Crystal & Space group & Functional & Remark & Magnetization M [μB/atom] \\
\hline
beta-SrBr$_2$ & Fm$\bar{3}$m, No. 225 & r2SCAN+rVV10 & - & 0.00 \\
Ti$_2$CsSe$_2$ & I4/mmm, No. 139 & DFT-r2SCAN & - & 0.00 \\
BeBaHBr$_3$ & P2$_1$/c, No. 14 & HSE06+D3 & - & 0.00 \\
NiZnF$_4$ & Cmmm, No. 65 & DFT-r2SCAN & - & 0.00 \\
WPb$_3$O$_6$ & P2$_1$/c, No. 14 & DFT-r2SCAN & - & 0.00 \\
Ir$_2$SrGe$_2$ & I4/mmm, No. 139 & DFT-r2SCAN & - & 0.00 \\
Zr$_2$NiN$_2$ & I4/mmm, No. 139 & DFT-r2SCAN & the magnetic order is undecided & 0.07 \\
double perovskite BiNaRb$_2$F$_6$ & - & DFT-PBE & - & 0.00 \\
Li2MgSn & F-43m & DFT-PBE & - & 0.00 \\
AsCl$_2$F$_7$ & P1, No. 1 & r2SCAN+D4 & - & 0.00 \\
MnCuCs$_2$F$_6$ & P4$_2$/mnm, No. 136 & r2SCAN+U & - & 0.40 \\
Li$_4$GeO$_5$ & Pmn2$_1$, No. 31 & DFT-r2SCAN & - & 0.00 \\